rhombohedral GaBO₃ [#167] (temperature: 300, mass of: Ga, mass: 192.0) was studied in Boltzmann equation in PET-MAD, on a structure that the potential relaxed and DFT didn't, with Ga's mass set to 192, where its relative coherence contribution to the lattice thermal conductivity at room temperature (BTE, machine-learned potential, mass of one element modified) equals 2.27 %, its relative contribution of four-phonon processes to the scattering of heat-carrying modes at room temperature, from the Boltzmann transport equation with a machine-learned potential and one element's atomic mass modified equals 4.1 %, its phonon MFP at 50% κ_L accumulation at room temperature from the MLIP-based BTE with the atomic mass of one element modified equals 41.0 nm, its κ_L along a at room temperature (MLIP + BTE, one element's mass changed) equals 12.00 W/(m·K), its lattice thermal conductivity along the b axis at room temperature from the Boltzmann transport equation using a machine-learning potential with the atomic mass of one element changed equals 12.00 W/(m·K) and its c-axis lattice thermal conductivity κ_l at room temperature from Boltzmann transport with a machine-learning force field (MLFF) and a modified mass for one atomic species equals 14.00 W/(m·K).

Within Boltzmann equation in PET-MAD, on a structure that the potential relaxed and DFT didn't, with Cu's mass set to 23, rhombohedral CuAlO₂ [#166] (temperature: 300, grain: 20, mass of: Cu, mass: 23.0) is found to have a relative coherence contribution to the lattice thermal conductivity at room temperature (BTE, machine-learned potential, mass of one element modified) of 0.33 %, a relative contribution of four-phonon processes to the scattering of heat-carrying modes at room temperature, from the Boltzmann transport equation with a machine-learned potential and one element's atomic mass modified of 8.5 %, a phonon MFP at 50% κ_L accumulation at room temperature from the MLIP-based BTE with the atomic mass of one element modified of 58.6 nm, a κ_L along a at room temperature (MLIP + BTE, one element's mass changed) of 54.94 W/(m·K), a lattice thermal conductivity along the b axis at room temperature from the Boltzmann transport equation using a machine-learning potential with the atomic mass of one element changed of 54.94 W/(m·K) and a c-axis lattice thermal conductivity κ_l at room temperature from Boltzmann transport with a machine-learning force field (MLFF) and a modified mass for one atomic species of 82.41 W/(m·K).

Within Boltzmann equation in PET-OMat, on a structure that the potential relaxed and DFT didn't, with Mn's mass set to 220, orthorhombic MnPt₃O₆ [#65] (temperature: 300, mass of: Mn, mass: 220.0) is found to have a relative coherence contribution to the lattice thermal conductivity at room temperature (BTE, machine-learned potential, mass of one element modified) of 0.68 %, a relative contribution of four-phonon processes to the scattering of heat-carrying modes at room temperature, from the Boltzmann transport equation with a machine-learned potential and one element's atomic mass modified of 5.1 %, a phonon MFP at 50% κ_L accumulation at room temperature from the MLIP-based BTE with the atomic mass of one element modified of 72.3 nm, a κ_L along a at room temperature (MLIP + BTE, one element's mass changed) of 19.98 W/(m·K), a lattice thermal conductivity along the b axis at room temperature from the Boltzmann transport equation using a machine-learning potential with the atomic mass of one element changed of 14.94 W/(m·K) and a c-axis lattice thermal conductivity κ_l at room temperature from Boltzmann transport with a machine-learning force field (MLFF) and a modified mass for one atomic species of 30.86 W/(m·K).

rhombohedral ZnAlBiTe [#160] (temperature: 300, mass of: Al, mass: 114.8) was studied in Boltzmann equation in PET-MAD, on a structure that the potential relaxed and DFT didn't, with Al's mass set to 114.8, where its relative coherence contribution to the lattice thermal conductivity at room temperature (BTE, machine-learned potential, mass of one element modified) equals 0.54 %, its relative contribution of four-phonon processes to the scattering of heat-carrying modes at room temperature, from the Boltzmann transport equation with a machine-learned potential and one element's atomic mass modified equals 17.4 %, its phonon MFP at 50% κ_L accumulation at room temperature from the MLIP-based BTE with the atomic mass of one element modified equals 267.2 nm, its κ_L along a at room temperature (MLIP + BTE, one element's mass changed) equals 13.17 W/(m·K), its lattice thermal conductivity along the b axis at room temperature from the Boltzmann transport equation using a machine-learning potential with the atomic mass of one element changed equals 13.17 W/(m·K) and its c-axis lattice thermal conductivity κ_l at room temperature from Boltzmann transport with a machine-learning force field (MLFF) and a modified mass for one atomic species equals 11.07 W/(m·K).

Within Boltzmann equation in PET-MAD, on a structure that the potential relaxed and DFT didn't, with Ba's mass set to 40, hexagonal BaNiO₃ [#194] (temperature: 300, mass of: Ba, mass: 40.0) is found to have a relative coherence contribution to the lattice thermal conductivity at room temperature (BTE, machine-learned potential, mass of one element modified) of 1.88 %, a relative contribution of four-phonon processes to the scattering of heat-carrying modes at room temperature, from the Boltzmann transport equation with a machine-learned potential and one element's atomic mass modified of 10.9 %, a phonon MFP at 50% κ_L accumulation at room temperature from the MLIP-based BTE with the atomic mass of one element modified of 22.7 nm, a κ_L along a at room temperature (MLIP + BTE, one element's mass changed) of 4.18 W/(m·K), a lattice thermal conductivity along the b axis at room temperature from the Boltzmann transport equation using a machine-learning potential with the atomic mass of one element changed of 4.18 W/(m·K) and a c-axis lattice thermal conductivity κ_l at room temperature from Boltzmann transport with a machine-learning force field (MLFF) and a modified mass for one atomic species of 34.76 W/(m·K).

Within Boltzmann equation in PET-MAD, on a structure that the potential relaxed and DFT didn't, with Te's mass set to 96, Li3Lu3Te2O12 [Ia-3d] (temperature: 300, mass of: Te, mass: 96.0) is found to have a relative coherence contribution to the lattice thermal conductivity at room temperature (BTE, machine-learned potential, mass of one element modified) of 13.53 %, a relative contribution of four-phonon processes to the scattering of heat-carrying modes at room temperature, from the Boltzmann transport equation with a machine-learned potential and one element's atomic mass modified of 2.5 %, a phonon MFP at 50% κ_L accumulation at room temperature from the MLIP-based BTE with the atomic mass of one element modified of 139.6 nm, a κ_L along a at room temperature (MLIP + BTE, one element's mass changed) of 5.58 W/(m·K), a lattice thermal conductivity along the b axis at room temperature from the Boltzmann transport equation using a machine-learning potential with the atomic mass of one element changed of 5.58 W/(m·K) and a c-axis lattice thermal conductivity κ_l at room temperature from Boltzmann transport with a machine-learning force field (MLFF) and a modified mass for one atomic species of 5.58 W/(m·K).

Ga3Al5O12 [Cm] (temperature: 300, mass of: Ga, mass: 27.0) was studied in Boltzmann equation in PET-MAD, on a structure that the potential relaxed and DFT didn't, with Ga's mass set to 27, where its relative coherence contribution to the lattice thermal conductivity at room temperature (BTE, machine-learned potential, mass of one element modified) equals 2.92 %, its relative contribution of four-phonon processes to the scattering of heat-carrying modes at room temperature, from the Boltzmann transport equation with a machine-learned potential and one element's atomic mass modified equals 3.8 %, its phonon MFP at 50% κ_L accumulation at room temperature from the MLIP-based BTE with the atomic mass of one element modified equals 39.8 nm, its κ_L along a at room temperature (MLIP + BTE, one element's mass changed) equals 15.75 W/(m·K), its lattice thermal conductivity along the b axis at room temperature from the Boltzmann transport equation using a machine-learning potential with the atomic mass of one element changed equals 32.88 W/(m·K) and its c-axis lattice thermal conductivity κ_l at room temperature from Boltzmann transport with a machine-learning force field (MLFF) and a modified mass for one atomic species equals 20.13 W/(m·K).

trigonal MgHgS₂ [#156] (temperature: 300, mass of: Mg, mass: 54.9) was studied in Boltzmann equation in PET-MAD, on a structure that the potential relaxed and DFT didn't, with Mg's mass set to 54.9, where its relative coherence contribution to the lattice thermal conductivity at room temperature (BTE, machine-learned potential, mass of one element modified) equals 5.10 %, its relative contribution of four-phonon processes to the scattering of heat-carrying modes at room temperature, from the Boltzmann transport equation with a machine-learned potential and one element's atomic mass modified equals 16.9 %, its phonon MFP at 50% κ_L accumulation at room temperature from the MLIP-based BTE with the atomic mass of one element modified equals 12.2 nm, its κ_L along a at room temperature (MLIP + BTE, one element's mass changed) equals 3.04 W/(m·K), its lattice thermal conductivity along the b axis at room temperature from the Boltzmann transport equation using a machine-learning potential with the atomic mass of one element changed equals 3.04 W/(m·K) and its c-axis lattice thermal conductivity κ_l at room temperature from Boltzmann transport with a machine-learning force field (MLFF) and a modified mass for one atomic species equals 0.73 W/(m·K).

cubic CaLu₂O₄ [#227] (temperature: 300, mass of: Ca, mass: 112.0) was studied in Boltzmann equation in PET-MAD, on a structure that the potential relaxed and DFT didn't, with Ca's mass set to 112, where its relative coherence contribution to the lattice thermal conductivity at room temperature (BTE, machine-learned potential, mass of one element modified) equals 4.19 %, its relative contribution of four-phonon processes to the scattering of heat-carrying modes at room temperature, from the Boltzmann transport equation with a machine-learned potential and one element's atomic mass modified equals 3.4 %, its phonon MFP at 50% κ_L accumulation at room temperature from the MLIP-based BTE with the atomic mass of one element modified equals 110.2 nm, its κ_L along a at room temperature (MLIP + BTE, one element's mass changed) equals 12.31 W/(m·K), its lattice thermal conductivity along the b axis at room temperature from the Boltzmann transport equation using a machine-learning potential with the atomic mass of one element changed equals 12.31 W/(m·K) and its c-axis lattice thermal conductivity κ_l at room temperature from Boltzmann transport with a machine-learning force field (MLFF) and a modified mass for one atomic species equals 12.31 W/(m·K).

trigonal NiPtTeO₆ [#149] (temperature: 300, mass of: Ni, mass: 24.3) was studied in Boltzmann equation in PET-OMat, on a structure that the potential relaxed and DFT didn't, with Ni's mass set to 24.3, where its relative coherence contribution to the lattice thermal conductivity at room temperature (BTE, machine-learned potential, mass of one element modified) equals 1.64 %, its relative contribution of four-phonon processes to the scattering of heat-carrying modes at room temperature, from the Boltzmann transport equation with a machine-learned potential and one element's atomic mass modified equals 4.4 %, its phonon MFP at 50% κ_L accumulation at room temperature from the MLIP-based BTE with the atomic mass of one element modified equals 40.3 nm, its κ_L along a at room temperature (MLIP + BTE, one element's mass changed) equals 16.86 W/(m·K), its lattice thermal conductivity along the b axis at room temperature from the Boltzmann transport equation using a machine-learning potential with the atomic mass of one element changed equals 16.86 W/(m·K) and its c-axis lattice thermal conductivity κ_l at room temperature from Boltzmann transport with a machine-learning force field (MLFF) and a modified mass for one atomic species equals 6.09 W/(m·K).

Within Boltzmann equation in PET-MAD, on a structure that the potential relaxed and DFT didn't, with Mg's mass set to 54.9, MgZnSeS [P3m1] (temperature: 300, mass of: Mg, mass: 54.9) is found to have a relative coherence contribution to the lattice thermal conductivity at room temperature (BTE, machine-learned potential, mass of one element modified) of 0.79 %, a relative contribution of four-phonon processes to the scattering of heat-carrying modes at room temperature, from the Boltzmann transport equation with a machine-learned potential and one element's atomic mass modified of 10.7 %, a phonon MFP at 50% κ_L accumulation at room temperature from the MLIP-based BTE with the atomic mass of one element modified of 137.1 nm, a κ_L along a at room temperature (MLIP + BTE, one element's mass changed) of 17.60 W/(m·K), a lattice thermal conductivity along the b axis at room temperature from the Boltzmann transport equation using a machine-learning potential with the atomic mass of one element changed of 17.60 W/(m·K) and a c-axis lattice thermal conductivity κ_l at room temperature from Boltzmann transport with a machine-learning force field (MLFF) and a modified mass for one atomic species of 10.45 W/(m·K).

Within Boltzmann equation in PET-MAD, on a structure that the potential relaxed and DFT didn't, with As's mass set to 209, monoclinic Ca₃As₂O₆ [#14] (temperature: 300, mass of: As, mass: 209.0) is found to have a relative coherence contribution to the lattice thermal conductivity at room temperature (BTE, machine-learned potential, mass of one element modified) of 35.63 %, a relative contribution of four-phonon processes to the scattering of heat-carrying modes at room temperature, from the Boltzmann transport equation with a machine-learned potential and one element's atomic mass modified of 10.2 %, a phonon MFP at 50% κ_L accumulation at room temperature from the MLIP-based BTE with the atomic mass of one element modified of 10.8 nm, a κ_L along a at room temperature (MLIP + BTE, one element's mass changed) of 1.22 W/(m·K), a lattice thermal conductivity along the b axis at room temperature from the Boltzmann transport equation using a machine-learning potential with the atomic mass of one element changed of 1.04 W/(m·K) and a c-axis lattice thermal conductivity κ_l at room temperature from Boltzmann transport with a machine-learning force field (MLFF) and a modified mass for one atomic species of 1.17 W/(m·K).

orthorhombic MgAlAsSe [#25] (temperature: 300, mass of: Mg, mass: 54.9) was studied in Boltzmann equation in PET-MAD, on a structure that the potential relaxed and DFT didn't, with Mg's mass set to 54.9, where its relative coherence contribution to the lattice thermal conductivity at room temperature (BTE, machine-learned potential, mass of one element modified) equals 1.63 %, its relative contribution of four-phonon processes to the scattering of heat-carrying modes at room temperature, from the Boltzmann transport equation with a machine-learned potential and one element's atomic mass modified equals 10.0 %, its phonon MFP at 50% κ_L accumulation at room temperature from the MLIP-based BTE with the atomic mass of one element modified equals 87.5 nm, its κ_L along a at room temperature (MLIP + BTE, one element's mass changed) equals 17.45 W/(m·K), its lattice thermal conductivity along the b axis at room temperature from the Boltzmann transport equation using a machine-learning potential with the atomic mass of one element changed equals 8.84 W/(m·K) and its c-axis lattice thermal conductivity κ_l at room temperature from Boltzmann transport with a machine-learning force field (MLFF) and a modified mass for one atomic species equals 10.64 W/(m·K).

Within Boltzmann equation in PET-MAD, on a structure that the potential relaxed and DFT didn't, with Pt's mass set to 28, PtHfO4 [Cmmm] (temperature: 300, mass of: Pt, mass: 28.0) is found to have a relative coherence contribution to the lattice thermal conductivity at room temperature (BTE, machine-learned potential, mass of one element modified) of 0.41 %, a relative contribution of four-phonon processes to the scattering of heat-carrying modes at room temperature, from the Boltzmann transport equation with a machine-learned potential and one element's atomic mass modified of 4.7 %, a phonon MFP at 50% κ_L accumulation at room temperature from the MLIP-based BTE with the atomic mass of one element modified of 104.7 nm, a κ_L along a at room temperature (MLIP + BTE, one element's mass changed) of 33.48 W/(m·K), a lattice thermal conductivity along the b axis at room temperature from the Boltzmann transport equation using a machine-learning potential with the atomic mass of one element changed of 22.33 W/(m·K) and a c-axis lattice thermal conductivity κ_l at room temperature from Boltzmann transport with a machine-learning force field (MLFF) and a modified mass for one atomic species of 59.99 W/(m·K).

Within Boltzmann equation in PET-MAD, on a structure that the potential relaxed and DFT didn't, with Se's mass set to 32, Pt2SeS [P-4m2] (temperature: 300, mass of: Se, mass: 32.0) is found to have a relative coherence contribution to the lattice thermal conductivity at room temperature (BTE, machine-learned potential, mass of one element modified) of 0.08 %, a relative contribution of four-phonon processes to the scattering of heat-carrying modes at room temperature, from the Boltzmann transport equation with a machine-learned potential and one element's atomic mass modified of 8.7 %, a phonon MFP at 50% κ_L accumulation at room temperature from the MLIP-based BTE with the atomic mass of one element modified of 158.2 nm, a κ_L along a at room temperature (MLIP + BTE, one element's mass changed) of 56.55 W/(m·K), a lattice thermal conductivity along the b axis at room temperature from the Boltzmann transport equation using a machine-learning potential with the atomic mass of one element changed of 56.55 W/(m·K) and a c-axis lattice thermal conductivity κ_l at room temperature from Boltzmann transport with a machine-learning force field (MLFF) and a modified mass for one atomic species of 50.12 W/(m·K).

HgAs2O6 [P-31m] (temperature: 300, grain: 50, mass of: Hg, mass: 24.0) was studied in Boltzmann equation in PET-MAD, on a structure that the potential relaxed and DFT didn't, with Hg's mass set to 24, where its relative coherence contribution to the lattice thermal conductivity at room temperature (BTE, machine-learned potential, mass of one element modified) equals 2.75 %, its relative contribution of four-phonon processes to the scattering of heat-carrying modes at room temperature, from the Boltzmann transport equation with a machine-learned potential and one element's atomic mass modified equals 4.8 %, its phonon MFP at 50% κ_L accumulation at room temperature from the MLIP-based BTE with the atomic mass of one element modified equals 26.6 nm, its κ_L along a at room temperature (MLIP + BTE, one element's mass changed) equals 17.85 W/(m·K), its lattice thermal conductivity along the b axis at room temperature from the Boltzmann transport equation using a machine-learning potential with the atomic mass of one element changed equals 17.85 W/(m·K) and its c-axis lattice thermal conductivity κ_l at room temperature from Boltzmann transport with a machine-learning force field (MLFF) and a modified mass for one atomic species equals 5.44 W/(m·K).

Within Boltzmann equation in PET-MAD, on a structure that the potential relaxed and DFT didn't, with Lu's mass set to 138.9, LaLuSc2O6 [Pmc21] (temperature: 300, mass of: Lu, mass: 138.9) is found to have a relative coherence contribution to the lattice thermal conductivity at room temperature (BTE, machine-learned potential, mass of one element modified) of 30.00 %, a relative contribution of four-phonon processes to the scattering of heat-carrying modes at room temperature, from the Boltzmann transport equation with a machine-learned potential and one element's atomic mass modified of 7.0 %, a phonon MFP at 50% κ_L accumulation at room temperature from the MLIP-based BTE with the atomic mass of one element modified of 9.0 nm, a κ_L along a at room temperature (MLIP + BTE, one element's mass changed) of 1.58 W/(m·K), a lattice thermal conductivity along the b axis at room temperature from the Boltzmann transport equation using a machine-learning potential with the atomic mass of one element changed of 2.32 W/(m·K) and a c-axis lattice thermal conductivity κ_l at room temperature from Boltzmann transport with a machine-learning force field (MLFF) and a modified mass for one atomic species of 1.79 W/(m·K).